- (11-20)-oriented PdCoO2 delafossite surface, 8.6 Å thick film: DFT-PBE surface formation energy 1.48 J m⁻²
- Bi2Sb2SeSTe4, free-standing 2D crystal: HSEsol (remark: doubtful) ionization energy 5.24 eV